Calculated properties

Q: What does r²SCAN give for O bound to the Ta vacancy in tantalum nitride Ta4N5 in I4/m, No. 87 (3 Ta and 1 N around the O atom, N of the host moved out of lattice position)?
A: The d_min(O-Ta) is 2.03 Å, the d_min(O-N) is 2.56 Å, the O–vacancy distance (vacancy on the nearest ideal N site) is 0.31 Å and the O displacement from the center of the nearest Ta vacancy is 2.4 Å.